Relaxed structures from a DFT study of the recoil ejection of O from the surface of initially bare Al(100), then modified (added O: 6.3 per nm²)

They can include metastable forms, forms that only their symmetry keeps from distorting, and reference structures, such as a clean host or a free molecule. Many lattices were held, and may come from another functional. Learned potentials proposed many of the starting structures, and made any amorphous part.

A slab (80 Al and 8 O atoms), relaxed in r2SCAN with the first 32 atoms held:
88
Lattice="11.281 0 0 0 11.281 0 0 0 23" pbc="T T F"
Al 1.41 1.41 2
Al 4.23 1.41 2
Al 7.051 1.41 2
Al 9.871 1.41 2
Al 1.41 4.23 2
Al 4.23 4.23 2
Al 7.051 4.23 2
Al 9.871 4.23 2
Al 1.41 7.051 2
Al 4.23 7.051 2
Al 7.051 7.051 2
Al 9.871 7.051 2
Al 1.41 9.871 2
Al 4.23 9.871 2
Al 7.051 9.871 2
Al 9.871 9.871 2
Al 0 0 3.994
Al 2.82 0 3.994
Al 5.641 0 3.994
Al 8.461 0 3.994
Al 0 2.82 3.994
Al 2.82 2.82 3.994
Al 5.641 2.82 3.994
Al 8.461 2.82 3.994
Al 0 5.641 3.994
Al 2.82 5.641 3.994
Al 5.641 5.641 3.994
Al 8.461 5.641 3.994
Al 0 8.461 3.994
Al 2.82 8.461 3.994
Al 5.641 8.461 3.994
Al 8.461 8.461 3.994
Al 1.423 1.393 6.098
Al 4.233 1.418 6.086
Al 7.064 1.393 6.098
Al 9.873 1.418 6.086
Al 1.395 4.232 6.065
Al 7.036 4.232 6.065
Al 4.184 4.251 6.053
Al 9.825 4.251 6.053
Al 1.383 7.063 6.072
Al 4.206 7.082 6.069
Al 7.023 7.064 6.072
Al 9.846 7.082 6.069
Al 1.408 9.875 6.096
Al 4.256 9.887 6.103
Al 7.049 9.875 6.096
Al 9.896 9.887 6.103
Al 5.628 2.806 7.978
Al 11.268 2.806 7.978
Al 5.561 5.634 7.995
Al 11.201 5.634 7.995
Al 2.847 8.505 8.047
Al 8.487 8.505 8.047
Al 2.864 0.003 8.093
Al 8.504 0.003 8.093
Al 2.858 2.847 8.116
Al 8.498 2.847 8.116
Al 2.76 5.683 8.066
Al 8.401 5.683 8.066
Al 0.029 8.456 8.125
Al 5.669 8.456 8.125
Al 0.015 11.277 8.184
Al 5.656 11.277 8.184
Al 1.502 1.461 10.144
Al 7.142 1.461 10.144
Al 1.452 9.898 10.197
Al 7.093 9.898 10.197
Al 2.116 7.277 10.375
Al 7.757 7.277 10.375
Al 4.3 8.995 10.412
Al 9.94 8.995 10.413
Al 4.08 0.388 10.512
Al 9.72 0.388 10.513
Al 2.113 4.406 10.472
Al 7.753 4.406 10.472
Al 4.825 2.941 10.556
Al 10.466 2.941 10.556
Al 4.934 5.916 10.551
Al 10.574 5.916 10.551
O 0.999 3.064 11.017
O 6.64 3.064 11.017
O 3.923 4.449 11.085
O 9.563 4.449 11.085
O 1.107 5.886 11.067
O 6.747 5.886 11.067
O 3.877 7.286 11.063
O 9.518 7.286 11.063
